Within DFT-r2SCAN, the Al 2p core level of chalcopyrite InAlAs$_2$ (#122) (reference: aluminium, in space group 225) is found to have a core-electron binding energy (CEBE) measured from the VB top of 72.75 eV, a core-level ΔE$_b$ of 0.05 eV, an initial-state contribution to the core-level shift of -0.55 eV and a final-state contribution to the core-level shift of 0.60 eV.
Pd2In2O7 (Fd-3m) (at 600 K) was studied in DFT-r2SCAN, where its 100 × F$_{cubic}$/F$_{harmonic}$ at classical thermal displacements equals 17, its four-phonon share of heat-carrying phonon scattering in per cent equals 13 and its percentage of lattice thermal conductivity from wave-like tunnelling equals 12.
Within r2SCAN+rVV10, rhombohedral Sr$_4$TeS$_3$ (#166) (at 300 kelvin) is found to have a phonon thermal conductivity along the a axis of 5.1 W m-1 K-1, a lattice thermal conductivity along [010] of 5.1 W m-1 K-1 and a lattice thermal conductivity κ$_l$ in the c direction of 4.8 W m-1 K-1.
Within r2SCAN+U, monoclinic CuMn(PO$_4$)$_2$ (#11) (at 600 kelvin) is found to have a phonon frequency below which 50% of the heat is carried for a grain size of 100 nm of 87 cm-1 and a phonon frequency below which 90% of the heat is carried for a grain size of 100 nm of 362 cm-1.
Within DFT-r2SCAN, tetragonal Hf$_3$Ge (#86) (at 300 kelvin) (remark: metallic, and in good metals electrons carry most of the heat; the lattice part leaves out scattering by electrons, so may be too high) is found to have a phonon thermal conductivity of 2.4 W m-1 K-1, an isotopically pure κ$_{ph}$ of 2.4 W m-1 K-1, a lattice thermal conductivity including grain-boundary scattering (100 nm grains) of 1.7 W m-1 K-1, a lattice contribution to the thermal diffusivity of 1.2 mm²/s, a C$_V$/V of 1.97 MJ/(m³ K) and a heat-capacity-weighted anharmonic linewidth (% of frequency) of 0.98.
Electrons in BiInS3 (P21/m) was studied in r2SCAN + SOC (remark: The undoped crystal's own electrons and holes change the coefficient by 10 μV/K or more up to 10¹⁸ per cm³ at 900 K, and the second set's often at heavier doping and lower temperature too. Those values hang on the gap, and on giving electrons and holes the same relaxation time. r2SCAN usually makes a gap too narrow. HSE06 gives these bands a gap of 1.39 eV), where its Seebeck coefficient at 900 K and a carrier concentration of 1e+18 cm⁻³ equals -539 uV/K, its Seebeck coefficient at 900 K and a carrier concentration of 1e+19 cm⁻³ equals -385 uV/K, its Seebeck coefficient at 900 K and a carrier concentration of 1e+20 cm⁻³ equals -202 uV/K and its Seebeck coefficient at 900 K and a carrier concentration of 1e+21 cm⁻³ equals -64 uV/K.
Within DFT-r2SCAN, orthorhombic CaTi$_2$O$_5$ (#59) is found to have a gravimetric heat capacity at constant volume (298 K) of 0.685 J g⁻¹ K⁻¹.
Within DFT-r2SCAN, hexagonal Mn$_3$Al$_9$Si (#194) (at 600 kelvin) is found to have a 100 × F$_{cubic}$/F$_{harmonic}$ at classical thermal displacements of 21, a four-phonon share of heat-carrying phonon scattering in per cent of 10 and a percentage of lattice thermal conductivity from wave-like tunnelling of 16.